Computed values

| formula | symmetry | system | method | remark | result |
|---|---|---|---|---|---|
| Zr2TiN3 | Immm | (010) surface | PBEsol | - | work function 2.54 eV |
| trigonal As2CuLaZn | P3m1 | - | r2SCAN+rVV10 | - | magnetic moment 0.00 μB/atom |
| CaTaO2N | Pmc21 | - | HSE06 | - | formation energy -2.48 eV atom⁻¹ |
| orthorhombic C3Ta2Ti | Immm | - | r2SCAN | - | formation energy -0.85 eV atom⁻¹ |
| GaAl7P8 | F-43m | - | HSE06 | - | computed E_gap with SO coupling 2.25 eV |
| TiP-type zirconium monoarsenide(10-12) | P63/mmc | - | r2SCAN+rVV10 | - | work function 3.40 eV |
| Fe2Ga | Pnma | - | r2SCAN | - | largest atom-resolved magnetic moment 2.67 μ_B; Js 1.57 T; abs((N_↑ − N_↓)/(N_↑ + N_↓)) at EF 14 %; energy gain of the FM state over the most stable alternative spin configuration 119 meV per magnetic atom |
| rhombohedral GaNdTe2 | R-3m | - | HSE06 | 4f levels left out | computed E_gap 0.40 eV |
| tetragonal Ac2SnTe | I41/amd | - | r2SCAN+rVV10 | - | lowest E_f (antisite pair) 0.32 eV |
| monoclinic C3Ti5V | C2/m | - | r2SCAN | - | formation energy -0.69 eV atom⁻¹ |
| LaMoO3 | Pnma | - | r2SCAN | - | magnetic moment 0.00 μB/atom |
| monoclinic AlGa3Nb12O36 | Cm | - | r2SCANh | - | average volume per atom 11.9 Å^3/atom |
| triclinic Ba4N4V | P-1 | - | r2SCAN | - | shear modulus G 18 GPa; Young's modulus E 47 GPa |
| eulytite (bismuth orthosilicate) | - | Ag interstitial (Ag_i) | r2SCAN, against HSE06's band edges | - | defect donor level below the conduction band edge 1.52 eV; acceptor level position above Ev 3.81 eV; ionization energy of the deepest defect level, measured from the nearer band edge 1.52 eV |
| tetragonal CdMgSb4Si2 | I-4 | - | r2SCAN | - | formation energy -0.06 eV atom⁻¹ |
| FeSi-type GaPd(1 0 0) | - | - | r2SCAN | - | r2SCAN-calculated carbon adsorption energy ΔE_C 4.12 eV; E_ads of CH3 (r2SCAN) 0.81 eV; E_ads(C) − E_ads(CH3) (r²SCAN) 3.31 eV |
| tetragonal ordered Cd0.75Zn0.25Te | I-42m | Na interstitial (Na_i) | the study of a defect (r2SCAN, against HSE06's band edges) | - | E_f(defect) at EF = (EV + EC)/2 for the most favorable chemical potentials 0.27 eV; interstitial E_f at EF = Eg/2 (elemental chemical potential) -0.89 eV |
| monoclinic Ga7Li2 | C2/m | - | r2SCAN+rVV10 | - | formation energy -0.22 eV atom⁻¹ |
| monoclinic O9Sc2Zr3(1 1 0) | C2/m | - | r2SCAN+rVV10 | the crystal distorts in a learned potential | semi-local DFT electron affinity (EA) 3.81 eV; ionization energy (IE) calculated with a semilocal XC functional 6.24 eV |
| hexagonal Ga3Ta2Zr3 | P63/mcm | - | r2SCAN | - | average volume per atom 18.8 Å^3/atom |
| Tl2ThTe3 | C2/m | (10-1) surface | r2SCAN | - | surface energy per unit area 0.28 J m-2 |
| orthorhombic Cd2MgO3 | Cmc21 | neutral O-site vacancy (V_O) | HSE06 | - | net moment change per monovacancy (ΔM_vac) 0.00 μ_B |
| tetragonal Mg2OsY2 | I4/mmm | - | r2SCAN+rVV10 | - | formation energy -0.17 eV atom⁻¹ |
| hexagonal Bi2Er3Ho3Mn | P-62m | - | r2SCAN | - | bulk modulus K 58 GPa |
| hexagonal P3YZn3(0001) | P63/mmc | - | r2SCAN | may be polar | surface energy per unit area 0.74 J m-2 |
| tetragonal As16In8Mg4RuSn3 | I-4m2 | - | r2SCAN+rVV10 | - | formation energy -0.32 eV atom⁻¹ |
| PtIn32As7P24 | Cmm2 | - | r2SCAN+rVV10 | - | formation energy -0.32 eV atom⁻¹ |
| ThNbC2 | R-3m | - | r2SCAN | - | calculated density 9.95 g/cm³; energy relative to competing phases 121 meV/atom; cohesive energy (E_coh) 7.32 eV atom⁻¹; density of states at the Fermi level 0.36 per eV per atom |
| tetragonal Fe2Ni3 | I4/mmm | - | r2SCAN | - | weighted surface energy of the Wulff shape 2.44 J m-2; flatness of the equilibrium crystal shape 1.01; Wulff shape elongation 1; sphericity of the equilibrium crystal shape 0.96; nanoparticle formation energy (size 5 nm) 0.126 eV atom⁻¹ |
| hexagonal AlNi6Ta | P63/mmc | - | r2SCAN | - | calculated density 10.16 g/cm³; energy relative to competing phases 9 meV/atom; cohesive energy (E_coh) 5.34 eV atom⁻¹; density of states at the Fermi level 0.15 per eV per atom |
| cubic Ni4UZn(3 3 1) | F-43m | - | r2SCAN | - | surface energy per unit area 2.03 J m-2 |
| triclinic Al7O48WY24 | P1 | - | HSE06 | - | computed E_gap 2.53 eV |